Calculated properties

- gaseous ZnCl(hmds)⁻, doublet, anion of: (bis(trimethylsilyl)amido)chlorozinc: ωB97X-D3(BJ) zero-point energy 6.255 eV
- electron-induced dipolar dissociation of gaseous P(NH2)3 into P(NH2)2⁺ and NH2⁻: B2GP-PLYP-D3(BJ)//ωB97X-D3(BJ) (remark: not checked against measurements) thermochemical threshold at 0 K 8.78 eV
- NiSi in #62, free-standing 1.19 nm diameter [100] nanowire, 48 atoms per unit cell, composition Ni24Si24, T = 300 K, transport along the wire axis: PBEsol on rescaled r2SCAN geometries (remark: not checked against measurements) Sharvin conductance at a Fermi-level offset of -0.2 eV 4.23 G₀, Sharvin conductance at a Fermi-level offset of -0.1 eV 4.73 G₀, Sharvin conductance at a Fermi-level offset of +0.1 eV 4.13 G₀, Sharvin conductance at a Fermi-level offset of +0.2 eV 5.17 G₀
- gas-phase ion-pair formation e⁻ + ZnEt(tBu) → Zn(tBu)⁺ + C2H5⁻ + e⁻: r2SCAN-D4//ωB97X-D3(BJ) (remark: not checked against measurements) thermochemical threshold at 0 K 9.49 eV